DFT results

[DFT-PBEsol] hcp Au [P63/mmc, no. 194] (remark: without LO-TO splitting): highest zone-center phonon frequency = 147 cm⁻¹